Calculated properties

## a-In-Zn-O (cation ratio In:Zn = 2:1), In atom (bonded to 4 O; 3.70 Å from the defect) at an O vacancy holding two H (charge 0; as two H on metals; the missing O was bonded to 4 In; nearest metals In at 1.7 Å, In at 2.4 Å, In at 2.4 Å, In at 2.8 Å and Zn at 3.7 Å)
DFT-r2SCAN results
remark: not checked against measurements; a learned potential made the glass; includes a lasting rearrangement of the glass; with the core hole its sign may differ
initial-state In 1s core-level shift (CLS) from the mean In binding energy in the defect-free film: 0.65 eV
initial-state In 1s core-level shift (CLS) from the same atom's binding energy in the pristine structure: 0.27 eV

## otherwise clean Si0.75Ge0.25(001)-2×1, band of the bend of SiH bonded to Ge and two Si (mixed with the bend of SiH bonded to three Si; 2 modes per cell) at the reacting site before the step H* + H* → H2(g) (at the two atoms of one dimer (Si-H and Si-H)), 2.4 nm² cell
r2SCAN+rVV10 results
remark: not checked against measurements
infrared band strength per cell for out-of-plane polarisation: 0.3 km/mol

## intermediate in the aqueous cleavage of the Si-O bond of Si(CH3)(OH)2-OSi(OH)3 (a cluster model of a low-k organosilicate) by HF with H3PO4, 3 further explicit waters, etchant at 1 mol/L, its parts already together, associative path; at this point: adduct
ωB97M-V/SMD//B3LYP-D4 results
Wiberg bond order (WBO) of the silicon–oxygen bond to the leaving group: 0.48
partial charge on the central Si from IAO population analysis: 1.83 e
IAO partial charge of the leaving oxygen atom: -1.01 e
Wiberg index of the Si–F bond just formed: 0.47

## hydroxylated m-ZrO$_{2}$($\bar{1}$11) at a bridging OH coverage of 4.5 nm⁻², surface O atom (bonded to 2 Zr, and to C of the adsorbate; 0.6 Å below the adsorbate-free surface's top heavy atom) beside intact adsorbed CF3COOH, coverage 0.75 per nm²
r2SCAN+rVV10 results
remark: at best metastable, as a reacted form is lower; a bond of the surface opens
minimum O–Zr bond length: 2.21 angstrom
distance from O to its farthest bonded Zr neighbor: 2.24 angstrom
substrate–adsorbate bond distance d(O–C): 1.40 angstrom

## clean (111) surface of bixbyite Sc$_{2}$O$_{3}$, reaction Sc* + 3 Hhfac(g) → Sc vacancy holding 3 H + Sc(hfac)3(g) at a top Sc atom (originally bonded to 5 O), 1.67 nm² cell
r2SCAN+rVV10 results
remark: this method missed its lab check on which materials etch; the last uptake includes an O atom's return to its site
overall reaction energy, normalised to the number of atoms removed: -1.89 eV

## bare (10$\bar{1}$0) face of beta-Si$_{3}$N$_{4}$, surface N atom (bonded to 3 Si, and to Al of the adsorbate; 0.1 Å below the adsorbate-free surface's top heavy atom) beside reacted AlMe3 (split into CH3Al (on N) and 2 × CH3 (on Si)), coverage 0.76 per nm²
PBEsol ΔSCF on r2SCAN+rVV10 geometries results
remark: its lab check passed, but had no case like this; other products may be lower
N 1s binding energy (referenced to the vacuum level of the adsorbate-free surface, calibrated to one measured line): 404.30 eV
N 1s core-level shift with respect to the substrate line: 0.64 eV

## short-circuited Pt/o-Hf$_{0.5}$Zr$_{0.5}$O$_{2}$/Pt heterostructure (polar Pca2_1 phase, all layers (111)-oriented), 6 cation planes thick, ordered alloy, fcc Pt strained to fit the film, abrupt single-domain model, polarization counted from cubic fluorite, with 1/2 O added for each outermost cation at its top interface, polarized toward the top interface
RPBE on r2SCAN+rVV10 geometries results
remark: not checked against measurements; an electrode reconstructed; the film became distorted at an interface
E$_{⊥}$ in the film (normal to the film plane, negative if opposing P): 5.9 MV/cm

## bixbyite In2O3 [Ia-3], As on O's site, charge +2, spin 1/2, about C1 symmetry
DFT-HSE06 results
remark: this charge is never the stable one
total spin population on the As atoms: 0.60 electrons
total spin population on the In atoms: 0.08 electrons
total spin population on the O atoms: 0.32 electrons

## the reaction CH3CH2I* → CH2CH2I* + H* on Ir(111) precovered with 7.8 CO per nm², 1.03 nm² cell
harmonic transition-state theory on r2SCAN+rVV10//rev-vdW-DF2 results
remark: the same calculation in rev-vdW-DF2 missed its lab check on clean surfaces' barriers; the layer rearranges into a higher form than its reference, and a lower one may exist; the barrier may be too high, as the path starts above the reactants' lowest state
log10 of the forward rate constant in s⁻¹ at 200 °C: -3.7
log10 of the forward rate constant in s⁻¹ at 300 °C: -1.1
log10 of the forward rate constant in s⁻¹ at 400 °C: 0.8
log10 k$_{b}$ (s⁻¹ per site, unit coverages) at 300 °C: 3.4

## TiN(001)/monoclinic ZrO$_{2}$(010)/TiN(001) capacitor, Zr atom (bonded to 4 O at 2.02 to 2.17 Å and 1 N at 2.22 Å; 2.0 Å from the defect's centre; 2.3 Å into the monoclinic ZrO2(010) from the electrode's outer plane) at an O vacancy (2.0 Å into the monoclinic ZrO2(010) from the electrode's outer plane) in a stack
PBEsol ΔSCF on r2SCAN geometries results
remark: atoms' shifts narrowly missed their lab check; one small model of the interface; the stack has a lower, rebuilt form; the stack's own moments are left out; without the defect, a final state screened by an electron from the metal, up to 1 eV under the poorly screened one; a final state screened by an electron from the metal, up to 1 eV under the poorly screened one
Zr 3d BE shift vs. the same atom without the defect: -0.25 eV
initial-state term of ΔE$_{B}$(Zr 3d) relative to the same atom in the defect-free model: 0.00 eV
core-hole screening contribution to the Zr 3d shift with respect to the same atom in the absence of the defect: -0.25 eV

## clean Cu(111), one impact of a neutral 75 eV Ar atom, incident along the normal, aimed at a point 0.1 Å from the highest Cu atom, on a line that passes 0.10 Å from Cu at the top and 1.36 Å from Cu 2.1 Å below the top, slab at 0 K
r2SCAN molecular dynamics results
remark: the pseudopotentials make the closest collision's repulsion too high; one trajectory, not a mean
kinetic energy of all atoms neither sputtered nor reflected at the end of the run (531 fs): 7.92 eV
final potential energy gain after 531 fs: 11.56 eV
total energy absorbed by the damping that represents the bulk at the final time of 531 fs: 48.42 eV

## gas-phase reaction Sb(N(CH$_{3}$)$_{2}$)3 + BH$_{3}$ → SbH(N(CH$_{3}$)$_{2}$)2 + BH$_{2}$N(CH$_{3}$)$_{2}$
ωB97M-V//ωB97X-D3(BJ) results
remark: not checked against measurements
activation enthalpy ΔH‡ at 298 K for the singlet pathway from isolated reactants: -101.9 kJ mol⁻¹

## Ge(100)-(2×1) with the dangling bond of every dimer atom saturated by one H, O atom (in Cl2MoO2; bonded to Mo, and to Ge of the surface) of reacted MoO2Cl2 (inserted into a surface Ge-Ge bond), coverage 0.78 per nm²
PBEsol ΔSCF on r2SCAN+rVV10 geometries results
remark: its lab check passed, but had no case like this; other products may be lower; less sure, as electrons probably drifted into a level that the hole pulls down
O 1s binding energy (referenced to the vacuum level of the adsorbate-free surface, calibrated to one measured line): 535.84 eV

## added boron atom in amorphous W$_{2}$N, mean over cells
r2SCAN on a learned potential's geometries results
remark: a learned potential made the glass
mean hop length along the easiest endless path: 1.3 angstrom

## reaction Si3H8* → SiH3SiH2* + SiH3* on Co/Si-terminated CoSi(100) precovered with 3.2 Me-amd per nm², 1.56 nm² cell, Me-amd: N,N'-dimethylacetamidinate
harmonic transition-state theory on rev-vdW-DF2 results
remark: this method missed its lab check on clean surfaces' barriers; the layer has a lower arrangement that the search missed; the barrier may be far too high, as the path may not begin at the reactant's lowest pose; the barrier may be too low, as DFT didn't follow the whole path
log10 k$_{b}$ (s⁻¹ per site, unit coverages) at 300 °C: -8.3
log10 of the reactive sticking coefficient at 300 °C, neglecting site blocking by the layer: -16.3

## gas-phase oxidative addition of CH$_{3}$CH$_{2}$I to IrCl(CO)$_{2}$ to form Ir(C$_{2}$H$_{5}$)ClI(CO)$_{2}$
r2SCAN-D4//ωB97X-D3(BJ) results
remark: the same calculation in ωB97M-V missed its lab check on activation energies; backside and radical paths weren't searched
activation enthalpy ΔH‡ at 298 K for the singlet pathway from isolated reactants: -3.4 kJ mol⁻¹

## otherwise H-covered InN(0001), reaction NH3(g) + Cl* → NH2* + HCl(g) (exchange with a surface group; the molecule's H atom bonds to the surface group's Cl atom, and the rest of the molecule stays on the surface) at a surface In atom, H on three top atoms in four, a neighbouring In bears H, 1.30 nm² cell
r2SCAN+rVV10 results
zero-point correction to E$_{ads}$ before reaction: 0.12 eV
difference in zero-point energy between the separated products and the separated reactants (products minus reactants): -0.06 eV

## threefold-coordinated Si atom bonded to two Si and one O, close to the Al$_{2}$O$_{3}$/Si(001) interface, 0.6 Å into the Si from interface 2, the lower (001) face of Si against Al2O3, total charge 0, reaction: Si• + NH3 → Si-NH2 + H
r2SCAN+rVV10 results
remark: one path at one site in one model; the bonds that change differ from those named; the released atom ends up bonded, not free; not checked against measurements
barrier height for the reverse reaction: 1.01 eV

## OH-functionalized amorphous Ta$_{2}$O$_{5}$ at 4.7 OH/nm², etch step *Ta + *OH + HBr(g) → *Ta-Br + H2O(g) (HBr turning OH into H2O), at a site with one Ta that starts bonded to O at 1.86, O at 1.90, O at 1.93, O at 1.97, O at 2.16 and O at 2.17 Å, 1.27 nm² cell
RPBE//r2SCAN+rVV10 results
remark: not checked against measurements; a barrierless path may exist; a better way to the gas may need less; a higher saddle may lie on the way; one patch of a glass that a learned potential made; the saddle covers only a later part of the step; the surface is metastable, as it has a lower form
overall activation barrier including desorption (largest uphill energy difference from any state to a later one): 0.27 eV

## Zn2SnO4 (P4122) with H on 6.25% of the O sites (3.1×10²¹ cm⁻³), periodic array of neutral dopants, site beside 3 Zn and 1 Sn, at the undoped r2SCAN lattice, site symmetry 1, no spin-orbit coupling
HSE06 on r2SCAN geometries results
remark: not checked against measurements; its carriers are neither clearly free nor bound
ΔE$_{VBM}$ (doped minus undoped, host cores aligned): -0.033 eV
VBM spectral weight: 80 %
atom-projected weight of H at the valence band edge E$_{V}$: 0.1 %
conduction-band shift ΔE$_{c}$ relative to the undoped crystal, aligned at the host cores: 0.283 eV
Bloch character retained by the conduction band edge: 85 %
H-projected weight of the conduction-band edge: 4.7 %

## fluorine ingress at the (111) face of rhodium, the most weakly bound atom of an adsorbed layer of 5.3 F atoms/nm² (3 per cell), with the others left on the surface, from its most stable site on the surface to that 2.15 to 4.3 Å deep
rev-vdW-DF2 results
remark: not checked against measurements; a lower route may have been missed
effective barrier for the overall process, ZPE not included: 5.77 eV
ZPE correction to the activation energy: 0.02 eV
preexponential factor A at 300 °C: 8.3e+11 s⁻¹

## hydroxylated α-Al$_{2}$O$_{3}$(0001) surface with 15.3 bridging OH groups per nm², C atom (in a molecule with no bond to the surface; bonded to O and Ru; one of 3 alike) of intact adsorbed tricarbonyl(1,3-cyclohexadiene)ruthenium, coverage 0.73 per nm²
r2SCAN ΔSCF on r2SCAN+rVV10 geometries results
remark: not checked against measurements
initial-state part of the C 1s shift (relative to C bonded to O and Ru in gaseous Ru(chd)(CO)3): -0.12 eV

## [Mo(C$_{4}$H$_{3}$O$_{6}$)(OH)(H$_{2}$O)$_{2}$](aq), octahedral, triplet, ligand bound by 1 alcohol O and 2 carboxyl O, protonated at alcohol O; ligand, in any protonation state: L-tartrate
ωB97M-V/SMD//B3LYP-D4 with no outer waters results
Wiberg index of the Mo–O_alc bond to the ligand: 0.89
Wiberg bond order, Mo–carboxyl O (minimum): 0.39
max WBI(Mo–O_carboxyl): 0.50
WBI(Mo–OH): 0.90
minimum molybdenum–water Wiberg bond index: 0.31
highest Wiberg bond index (WBI) between Mo and a coordinated water molecule: 0.32

## TiSi [No. 62], Mo diffusing interstitially, axes b < c < a
PBEsol on r2SCAN geometries results
remark: not checked against measurements
migration energy along [010]: 0.76 eV
activation energy for migration in three dimensions: 1.09 eV
dissolution energy of Mo at the rate-limiting saddle point (reference: bulk molybdenum): 6.06 eV
ΔE (true interstitial − most stable form, on a host atom's site): 0.16 eV
diffusion barrier between interstitial sites, excluding paths that rest on a host atom's site: 0.61 eV

## clean Si(001)-2×1, strained by −1.5% in its plane, neutral As atom on Si's site, 2.29 nm² cell
r2SCAN+rVV10 results
remark: this method missed its lab check; a carrier lies partly on the slab's underside; may include the trapping of the dopant's carrier
energy to move the atom from the ninth to the sixth atomic layer, negative if favourable: -0.12 eV

## near-interface Si dangling bond with two O and one Si back-bonds at SiO$_{2}$ on Si(111), 1.4 Å into the amorphous SiO2 from interface 1, total charge 0, reaction: Si• + NH3 → Si-NH2 + H
DFT-HSE06 results
remark: one path at one site in one model; the bonds that change differ from those named; the released atom ends up bonded, not free; only one step of a longer route, starting from an intermediate; not checked against measurements
barrier height for the reverse reaction: 0.31 eV

## ordered Hf$_{0.5}$Zr$_{0.5}$O$_{2}$ [No. 7], Sr$_{Hf}$-Sr$_{Hf}$ complex, polar orthorhombic phase, Hf and Zr in alternate (001) planes, charge -1, spin 1/2, about C1 symmetry, nucleus: O with 1 O at 2.06 Å, 2 Hf at 2.16 to 2.28 Å and 2 Zr at 2.16 to 2.38 Å, 2.06 Å from the atom with the most spin
r2SCAN on HSE06 geometries results
remark: this charge is never the stable one
¹⁷O quadrupolar coupling constant C$_{Q}$: -5.51 MHz
local spin population from Voronoi analysis: 0.363 electrons

## a-In-Ga-O (cation ratio In:Ga = 1:2), O atom (neighbours Ga at 1.78 Å (which has 4 O), In at 1.97 Å (4 O); 2.92 Å from the defect) at an O vacancy (charge 0; the missing O was bonded to 2 In and 1 Ga; nearest metals In at 1.8 Å, Ga at 1.8 Å, In at 2.5 Å, Ga at 3.6 Å and Ga at 3.6 Å)
DFT-r2SCAN results
remark: such values missed their lab check; a learned potential made the glass
NQCC C_Q for ¹⁷O: -7.39 MHz
η$_{Q}$: 0.28

## the reaction SiI2CH3* → CH3* + SiI2* on Mo/Si-terminated tetragonal MoSi2(110)
rev-vdW-DF2 results
remark: this method missed its lab check
activation energy from the adsorbed reactant: 2.02 eV

## a 3-atom Sn cluster on monolayer 1T-HfS2, lowest form found, unreacted with the surface
rev-vdW-DF2 results
remark: the same calculation in r2SCAN+rVV10 missed its lab check
binding energy per atom relative to isolated adatoms (positive = bound): 0.15 eV
energy cost of splitting off one atom as an isolated adatom: 0.63 eV

## bare ZrN(100), ordered monolayer of the carboxylic acid C11H5F17O2 (R-COOH → RCOO* + ½ H2, R = 1H,1H,2H,2H-perfluorodecyl), 2.73 molecules per nm², 2 per cell
optB88-vdW on rev-vdW-DF2 geometries results
remark: this kind of calculation missed its lab check; such changes were mostly too negative; noisy by about 0.05 eV
work function change upon coating: 0.74 eV

## ZnO, Sb$_{Zn}$ defect, charge +2, 1 unpaired electron
r2SCAN + T-matrix results
remark: not checked against measurements; the defect's scattering is probably a little low; a charged defect's resonance can depend on the cell's size; leaves out scattering by the defect's spin or reorientation
lowest resonance frequency in phonon scattering from the phase shifts, including broad resonances: 1.2 THz